Crystal, Space group, System, Theory, Remark, Result
reaction Zn(C2H5)2(g) + 1/3 [CuI]3(g) → Cu(s) + Zn(C2H5)I(g) + 1/2 C2H4(g) + 1/2 C2H6(g), -, -, ωB97M-V with measured sublimation enthalpies, this method missed its lab check, ΔHr at 298 K -0.88 eV
homogeneous gas reaction in which MoBr4 oxidatively adds CH4 to afford MoH(CH3)Br4, -, -, ωB97X-D3(BJ), -, "singlet TS entropy relative to isolated reactants (T = 298 K, p = 1 bar) -142.8 J/(mol K); zero-point energy of the singlet transition state relative to the separated reactants 0.7 kJ/mol"
vanadium mononitride, "P-6m2, #187", "Mn diffusion by exchange with a vacancy, on N's site, paired with a vacancy of N", RPBE on r2SCAN geometries, not checked against measurements, impurity–vacancy binding energy (positive if attractive) 0.42 eV
β-Si3N4(0001) with 6.0 NH2 and 6.0 NH per nm², -, "reaction Ni(CO)4 → Ni(CO)3* + CO (neutral ligand's displacement), 1.50 nm² cell", transition-state theory on rev-vdW-DF2//r2SCAN+rVV10, not checked against measurements, "log10 of the surface reaction rate constant in s⁻¹, starting from the adsorbed state, at 300 °C 4.8; log10 of the surface reaction rate constant in s⁻¹, starting from the adsorbed state, at 400 °C 6.2"